Sn2ZnO3 in Pmn21, sheet, 1 layer
functional: HSE12
VBM depth below vacuum: 5.87 eV

InAl3P2As2 in R3m, silicon replacing phosphorus (Si_P) (next to 1 Al and 3 In), 1 in 8
functional: DFT (PBEsol)
remark: doubtful: the moment doesn't fit the electron count, so bands are partly filled on this k-mesh
cell spin magnetic moment: 0.556 μ_B
largest single-site spin moment (m_max): 0.113 μ_B

BaO3 in Aea2, (010) surface, 10.7 Å film
functional: HSE06 hybrid DFT
computed smallest direct gap: 4.302 eV

La5Ir2O12 in C2/m, neutral lanthanum vacancy defect (Vac_La) (site 3 of 3), 38-atom cell, from the pure elements
functional: DFT (PBEsol)
energy of formation: 10.34 eV

Rb2CuAuCl2Br4 in I4/mmm
functional: r2SCAN meta-GGA
CBM effective mass: 0.25 mₑ

CoO2 (cobalt dioxide), nickel replacing cobalt (Ni_Co) in a sheet, 1 in 12
functional: DFT (PBEsol)
ΔE_sub: 0.56 eV

Pb3Zn2S2Te3(0 1 0) surface in Cm, 6.1 Å film
functional: PET-OMat-S (machine-learned potential)
specific surface energy: 0.30 J/m^2

Ta4Rh5In(1 0 1) surface in P4/mmm, 8.5 Å film
functional: DFT (PBEsol)
specific surface energy: 2.73 J/m^2

Zr4Ti4CuAg3 in Cm
functional: PET-OMat-S (machine-learned potential)
bulk modulus B_0: 102 GPa

Ga8P7As in Fmm2, cadmium replacing gallium (Cd_Ga) (site 4 of 4), 1 in 24
functional: r2SCAN+D3(BJ)
remark: doubtful
ΔE_sub: 1.53 eV

Zr3Nb2N5(1 1 0) surface in C2/m, 12.0 Å film
functional: BEEF-vdW
remark: doubtful: it includes the strain energy of another functional's geometry
specific surface energy: 2.21 J/m^2

Ba2GaAsP in Pmmn, neutral As interstitial, 30-atom cell
functional: SCAN+rVV10
average DOS within approximately ±0.4 eV of the Fermi level: 0.311 states/eV per atom

MnPd14Ag in P4/mmm, neutral O interstitial, 32-atom cell, from the pure elements
functional: optPBE-vdW
remark: doubtful: it includes the strain energy of another functional's geometry
energy of formation: 0.88 eV

Zr2TiGa2(1 0 0) surface in P4/mbm, 10.5 Å film
functional: HSE06 hybrid DFT
computed energy gap: 0.00 eV

MgIn2Te4 in Ama2
functional: r2SCAN meta-GGA
mean atomic volume: 36.2 A^3/atom

Mg2YAg in Cmcm
functional: r2SCAN+SOC
average DOS within approximately ±0.4 eV of the Fermi level: 0.589 states/eV per atom